At the r²SCAN level, the (Nb(Hf)–Al(Hf)) defect complex in monoclinic HfO2 (minimum-energy configuration at every charge state) (remark: the supercell may bias an open shell's anisotropy; not checked against measurements) shows a change in formation energy per unit tensile biaxial strain in the (001) plane for charge state -1 with the Fermi level at the valence band maximum of 198 meV/% and a strain coefficient of the formation energy for uniaxial stress along [100], tension positive, charge state q = -1, EF = VBM of -9 meV/%.

At the PBEsol (partly with r2SCAN force constants) + T-matrix and Boltzmann transport level, Cr on Al's site in wurtzite AlN (P63mc) (neutral, 3 unpaired electrons, 1e20 defects/cm³) (remark: the same calculation in r2SCAN missed its lab check; leaves out scattering by the defect's spin or reorientation; from a small supercell, whose images affect the defect strongly; the force constants are rough; sensitive to a small gap between the defect's levels) shows an average phonon-defect scattering rate at 2 THz due to force-constant changes only of 4.9 ns⁻¹, an average phonon-defect scattering rate at 3 THz due to force-constant changes only of 46 ns⁻¹, an average phonon-defect scattering rate at 4 THz due to force-constant changes only of 160 ns⁻¹, an average phonon-defect scattering rate at 6 THz due to force-constant changes only of 100 ns⁻¹, an average phonon-defect scattering rate at 8 THz due to force-constant changes only of 60 ns⁻¹ and an average phonon-defect scattering rate at 12 THz due to force-constant changes only of 36 ns⁻¹.

According to r2SCAN ΔSCF on r2SCAN+rVV10 geometries, an Al atom (bonded to 3 O of the surface) of the adsorbed product of the step O-H* + (O)2AlMe* → (O)3Al* + CH4 (earlier: AlMe3 monomer binds at O-H and loses Me as CH4, then the grafted group loses Me as CH4 to another O-H) on amorphous SiO2 surface at a coverage of 4.1 OH per nm² (θ = 0.69 nm⁻²) (remark: not checked against measurements; one small patch, and a learned potential made the glass; the surface is metastable, as it has a lower form; the product may have lower forms) has an Al 2p3/2 CLS (ref. Al bonded to 3 C in TMAl gas) of 2.35 eV, an initial-state Al 2p3/2 binding energy shift vs. Al bonded to 3 C in gas-phase AlMe3 of 2.60 eV and a final-state term of the Al 2p3/2 CLS (total minus initial-state part) relative to Al bonded to 3 C in gaseous AlMe3 of -0.25 eV.

At the r2SCAN on r2SCAN+rVV10 geometries level, intact adsorbed SO2 on clean (100)-oriented TiN surface (θ = 0.86 nm⁻²) shows a WF after adsorption of 3.68 eV.

According to PBEsol ΔSCF on HSE06 geometries, a Ga atom (bonded to 3 N at 1.93 to 1.99 Å and 1 O at 1.96 Å; bonded to the added O; 0.8 Å into the GaN from the interface at the Ga face (0001) of GaN) at a Ga dangling bond (backed by three N) with added O (charge -1; 0.2 Å into the GaN from the interface at the Ga face (0001) of GaN) in a stack of GaN capped with SiO2 on its polar surfaces (remark: atoms' shifts narrowly missed their lab check; one small model of the interface) has a Ga 2p core-level shift relative to the mean binding energy inside defect-free GaN of -0.33 eV, a gallium 2p chemical shift excluding final-state screening, referred to the average photoemission line inside the GaN without the defect of -0.54 eV and a core-hole relaxation part of the Ga 2p chemical shift with respect to the mean line inside the defect-free GaN of 0.21 eV.

At the r2SCAN+rVV10 level, a gain peak (mostly the wag of NH2 bonded to N and Rh) in the infrared difference spectrum (after less before, reacting groups only, field normal to the surface, 20 cm-1 line width) of the step N2H4 → NHNH2* + H* (N2H4 dissociates at a bond to H) on adsorbate-free Rh(111) (supercell cross-section 1.0 nm²) (remark: such values missed their lab check in r2SCAN+rVV10; the product may have lower forms) shows a vibrational frequency in the harmonic approximation of 1048 cm^-1.

According to ωB97X-D3(BJ), the bimolecular oxidative-addition reaction between RhCl(PF3)(g) and H2S(g) producing RhH(SH)Cl(PF3)(g) has a ΔS‡ for the singlet path at 298 K and a pressure of 1 bar, referenced to separated reactants of -159.8 J/(mol K) and a ΔZPE‡, singlet, vs. separated reactants of 4.4 kJ/mol.

According to RPBE//rev-vdW-DF2, the elementary step RuCl2(CO)3* ⟶ RuCl2(CO)2* + CO* on RuAl(100) (Al termination) precovered with 5.6 CH3/nm² (cell cross-section 1.07 nm^2) (remark: the layer rearranges into a higher form than its reference, and a lower one may exist) has a forward activation barrier from the adsorbed reactant of 1.15 eV.

At the HSE06-D3(BJ)//r2SCAN+rVV10 with a ωB97M-V cluster correction level, the reaction Si2H6(g) → SiH3* + SiH3* (dissociative adsorption; SiH3 goes to the Ge atom and SiH3 to the Sn atom) at neighbouring atoms of two dimers in one row (bare Ge and bare Sn) on 2×1-reconstructed Ge(001), otherwise H-terminated (periodic surface cell, 2.56 nm²) (remark: not checked against measurements) shows an adsorption energy before reaction (negative if bound) of -0.59 eV and a product energy referenced to the separated reactants of -2.23 eV.

According to HSE06, the (V(Ga)–In(Ga)) defect complex in hexagonal GaN (charge -1, spin 1, about Cs symmetry, nucleus: N with 2 Ga at 1.85 Å and 1 In at 2.04 Å, 3.3 Å from the atom with the most spin) has a ¹⁴N Fermi contact hyperfine constant of 7.92 MHz, a dipolar hyperfine coupling T of ¹⁴N (A∥ = A_iso + 2T) of 2.46 MHz, a ¹⁴N NQCC of -1.34 MHz, an electric field gradient asymmetry parameter of 0.12, a site spin magnetisation (Voronoi-cell integration) of 0.104 electrons and a net s-electron spin within the atom's projector augmented-wave sphere of 0.007 electrons.

According to rev-vdW-DF2, Zr_Al in CoAl(110) (top surface layer, Al/Co-terminated) has a Zr height above the topmost atoms of the clean surface of 0.23 angstrom, an off-site relaxation distance of zirconium of 0.23 angstrom, a Zr–Co NN distance of 2.54 angstrom, a Zr–Al NN distance of 2.91 angstrom, a Bader charge on Zr of 1.22 e and a Δr_max (host atoms) of 0.09 angstrom.

According to PBEsol + non-self-consistent spin-orbit coupling on rescaled r2SCAN geometries, a free-standing 0.57 nm thick (001) film of TaP (I41md) (4 atomic layers, unlike faces with the top one Ta-terminated, with 9 Cl atoms/nm² adsorbed in an ordered layer on the top face, 300 K, current along the less conductive in-plane <100> axis) (remark: not checked against measurements) has a Sharvin conductance per unit width with EF shifted by -0.2 eV of 3.67 G₀/nm, a Sharvin conductance per unit width with EF shifted by -0.1 eV of 3.17 G₀/nm, a Sharvin conductance per unit width with EF shifted by +0.1 eV of 2.95 G₀/nm and a Sharvin conductance per unit width with EF shifted by +0.2 eV of 2.39 G₀/nm.

At the ωB97M-V//ωB97X-D3(BJ) level, the homogeneous gas reaction in which MoHCl4 and AlH3 swap ligands to yield MoH2Cl3 and AlH2Cl (remark: not checked against measurements) shows a heat of reaction ΔH at 298 K of -125.2 kJ/mol, a ΔG of reaction at 100 °C and 1 bar of -135.7 kJ/mol, a ΔG of reaction at 200 °C and 1 bar of -138.7 kJ/mol, a ΔG of reaction at 300 °C and 1 bar of -141.9 kJ/mol and a ΔG of reaction at 400 °C and 1 bar of -145.1 kJ/mol.

At the r²SCAN level, an O vacancy with added H and OH near the interface of nitrided SiO2 on the polar faces of 4H-SiC (0.9 Å into the amorphous SiO2 from interface 1, the Si face, (0001), of 4H-SiC against nitrided SiO2) (remark: one site in one model; a lower structure may be missing; its rebonding leaves an atom further out short of a bond; the defect moves or rebonds away from this site; not checked against measurements) shows a binding energy (positive if bound) relative to a free H atom and a free OH radical (charge +1 before and after) of 7.03 eV.

According to HSE06 (relaxed in HSE06) + transition-state theory with r2SCAN prefactors, substitutional Cl at the O site in low-density amorphous InGaZnO4 (ρ = 5.53 g/cm³) (averaged over sites) (remark: a learned potential made the glass; not checked against measurements; a lower hop is often missed; one hop doesn't show how mobile it is) has a decimal logarithm of the per-second rate for Cl hopping to another site over the lowest barrier, charge +1, at 100 °C of 0.1, a decimal logarithm of the per-second rate for Cl hopping to another site over the lowest barrier, charge +1, at 250 °C of 3.8 and a decimal logarithm of the per-second rate for Cl hopping to another site over the lowest barrier, charge +1, at 400 °C of 5.9.

According to rev-vdW-DF2, SiHCl2 on Si-terminated tetragonal MoSi2(112) with 6.5 preadsorbed Br atoms per nm² (cell cross-section 1.24 nm^2) (remark: this method missed its lab check on clean surfaces; the surface itself rearranges; the layer rearranges into a higher form than its reference, and a lower one may exist; the layer has a lower arrangement that the search missed) has a ΔEf (vs. HCl(g), SiH4(g), H2(g)) of -1.73 eV.

At the LAK on r2SCAN geometries level, a Ga atom (bonded to 4 O; 3.95 Å from the defect) at an O vacancy (charge 0; the missing O was bonded to 3 Ga; nearest metals Ga at 1.5 Å, Ga at 1.5 Å, Ga at 2.0 Å, Ga at 3.2 Å and Zn at 3.3 Å) in amorphous gallium zinc oxide with an atomic Ga:Zn ratio of 5:1 (remark: such values missed their lab check; a learned potential made the glass) shows a ⁷¹Ga C_Q of -22.2 MHz.

According to r²SCAN, Ag (Fm-3m) (tensile axis ∥ [111], all other σij = 0) (remark: past the first instability in r2SCAN) has a lowest phonon frequency at 10% tensile strain (small-supercell wavevectors, translational modes excluded, negative if imaginary) of 1.06 THz and a lowest phonon frequency at 17.5% tensile strain (small-supercell wavevectors, translational modes excluded, negative if imaginary) of -0.99 THz.

At the harmonic transition-state theory on optB88-vdW//rev-vdW-DF2 level, SiH2I2* dissociation to SiH2I* + I* on the (10-12) face of Si-terminated TaSi2 carrying 7.9 CH3O per nm² (cell cross-section 1.53 nm^2) (remark: the same calculation in rev-vdW-DF2 missed its lab check on clean surfaces' barriers; the layer has a lower arrangement that the search missed; the surface itself rearranges; counts from the reactant's rearranged layer; the top may be too high, as its layer is in a higher form than the reactant's; the search may have missed a lower arrangement of the layer; may include a further rebuilding of the surface; the barrier may be far too high, as the top wasn't joined to the reactant; no saddle, as the path falls straight to the products; further bonds break past the saddle) shows a log10 of the reactive sticking coefficient at 300 °C, neglecting site blocking by the layer of -12.6.

At the RPBE//rev-vdW-DF2 level, the reaction HfCp2Cl* → HfCpCl* + (Cp)* on Si-terminated HfSi(210) (axes b < c < a) shows a forward activation barrier from the adsorbed reactant of 0.21 eV.

According to ωB97M-V/SMD//B3LYP-D4 with no outer waters, [Mn(C4H4O6)(H2O)4]+ in aqueous media (octahedral, quintet, ligand bound by 1 alcohol O and 1 carboxyl O, protonated at alcohol O and carboxyl O; ligand, in any protonation state: L-tartrate) has a WBI(Mn–O_alcohol) of 0.70, a WBI of the Mn–O bond to the ligand's carboxyl group of 0.43, a minimum Mn–water Wiberg bond order of 0.15 and a largest Mn–water Wiberg bond order of 0.25.

At the rev-vdW-DF2 level, Mo(NH)(CO)4_ads → Mo(NH)(CO)3_ads + CO_ads on Mo2N(001) (β phase, Mo/N surface termination) (remark: this method puts whole depositions too far uphill) shows an energy change of the surface reaction, each species adsorbed on its own of -0.40 eV.

At the ωB97X-D3(BJ) level, the protonolysis reaction PtF6 + HN(CH3)2 → Pt(N(CH3)2)F5 + HF in the gas phase shows a Pt–F interatomic distance for the bond that reacts in the first reactant of 1.82 angstrom, a Mayer bond order of the reacting Pt-F bond in the first reactant of 0.93, a Hirshfeld stockholder charge of the first reactant's platinum atom of 1.05 e, a H–N interatomic distance for the bond undergoing reaction in the second reactant of 1.01 angstrom and a Mayer's bond order for the reacting hydrogen-nitrogen bond in the second-listed reactant of 0.98.

At the r²SCAN level, the (Zn(In)–Sn(In)) defect complex in bixbyite In2O3 (charge state 0, In site with 6 O neighbours at 2.13–2.23 Å and In site with 6 O neighbours at 2.18 Å) (remark: such values missed their lab check, which had only other elements) shows an In 3d core-electron binding energy shift ΔCEBE referenced to defect-free bulk (initial-state model, mean of 2 atoms at a distance of 2.9 Å from the defect centre) of 0.00 eV, an In 3d EB(defective) − EB(pristine) in the initial-state picture for an atom 3.9 Å from the defect centre of -0.11 eV and an In 3d EB(defective) − EB(pristine) in the initial-state picture for an atom 4.5 Å from the defect centre of -0.15 eV.